Calculated properties

Crystal & Theory & Remark & Result \\
\hline
HfN (100) [Fm-3m] on a CaBr2 (100) [Pnnm] substrate & r2SCAN+rVV10 & this method failed a lab check: work of separation & work of separation 0.473 J/m² \\
ZnO (0001)A [P6_3mc] on top of ZrS2 (0001) [P-3m1] & r2SCAN+rVV10 with HSE06 band edges & - & valence offset (film less substrate) -2.12 eV; conduction offset (film less substrate) -1.27 eV \\
film of Os (0001) on Ga2O3 (010) (β-gallia type) & r2SCAN+rVV10 & - & spacing 1.82 Å \\
hexagonal cadmium(II) telluride & HSE06 & - & complexity factor of the holes in HSE06 0.9; hole mass in HSE06, in the lightest direction 0.53 mₑ; hole mass in HSE06, in the heaviest direction 0.84 mₑ; least vertical distance from the holes' band to the next, near its edge, in HSE06 0.04 eV; assured complexity factor of the holes in HSE06 0.9; assured density-of-states mass of the holes in HSE06 0.57 mₑ \\
NbAs2 (001) [C2/m] on a Ga2AsP (100) [P-4m2] [zincblende (110)] substrate & r2SCAN+rVV10 & - & shortest distance across 2.43 Å; interface dipole -0.944 eV \\
ScN (100) [Fm-3m] on a Na2PtO2 (001) [Immm] substrate, fit 2 & r2SCAN+rVV10 & - & work of separation 0.746 J/m²; shortest distance across 2.38 Å; interface dipole 1.57 eV \\
Fm-3m Pd(110) on R3m InGaZnO4(11-20) & r2SCAN+rVV10 with HSE06 band edges & this method failed a lab check: a barrier's change between two metals on one substrate & electron barrier 0.595 eV; hole barrier 2.39 eV \\
Mo0.75W0.25Te2/PtSe2 van der Waals heterostructure & r2SCAN+rVV10 with HSE06 band edges & - & electron barrier from the lower sheet into the upper 0.289 eV \\
Nd2O2S (0001) [P-3m1] on top of MoSe2 (0001) [P6_3/mmc] & r2SCAN+rVV10 with HSE06 band edges & 4f levels left out & valence offset (film less substrate) -0.554 eV; conduction offset (film less substrate) 1.94 eV \\
KTaO3/NaTaO3 on K0.5Ag0.5TaO3(001) & a dielectric-dependent hybrid + spin-orbit coupling & - & hole barrier from the first layer into the second -0.00474 eV; calculated first layer's gap 3.81 eV; calculated second layer's gap 4.17 eV \\
Zr3O (10-11) [R-3c] on a GeSe (001) [Pnma] substrate & r2SCAN+rVV10 & - & shortest distance across 2.48 Å; interface dipole -1.11 eV \\
Ag2BaGeS4 (100) [I-42m] on a CuGaSe2 (101) [I-42d] substrate & r2SCAN+rVV10 & - & work of separation 0.574 J/m²; shortest distance across 2.23 Å; interface dipole -0.164 eV \\